DFT results

Al6 Re1 (Cmcm, orthorhombic), 0.2 at.% Re-rich / r²SCAN + dilute-defect thermodynamics (remark: this method missed its lab check on diffusion in compounds; a lower path may exist; may not be converged with the cell's size) / apparent activation energy of b-axis diffusion at 300 °C, Re vacancy mechanism, formation plus migration: 6.98 eV